DFT results

According to r2SCAN meta-GGA, F-43m InAs containing 2.8×10²⁰ cm⁻³ of Ga_In defects (1.56% of In sites) (periodic dopant array, charge state q = 0, cell fixed to the undoped r2SCAN+rVV10 lattice, no SOC) (remark: not checked against measurements) has a folding-corrected conduction band slope dE/dk relative to the undoped band's, at the energy one electron per dopant would fill up to of 1, a Bloch spectral weight of the unfolded CB where E$_{F}$ would lie if each dopant donated one electron of 99 %, a Ga character of the conduction band at the Fermi level corresponding to one electron per dopant of 1.6 % and a host CB weight on the substitution site before doping (at E$_{F}$ for one electron per dopant) of 1.0 %.
At the LAK on r2SCAN geometries level, F-43m GaP containing 7.7×10²⁰ cm⁻³ of Al_Ga defects (3.12% of Ga sites) (neutral dopants arranged periodically, fixed undoped r2SCAN cell, without spin-orbit interaction) (remark: not checked against measurements) shows a folding-corrected conduction band slope dE/dk relative to the undoped band's, at the energy one electron per dopant would fill up to of 1, a Bloch spectral weight of the unfolded CB where E$_{F}$ would lie if each dopant donated one electron of 99 %, an Al character of the conduction band at the Fermi level corresponding to one electron per dopant of 1.2 % and a host CB weight on the substitution site before doping (at E$_{F}$ for one electron per dopant) of 1.9 %.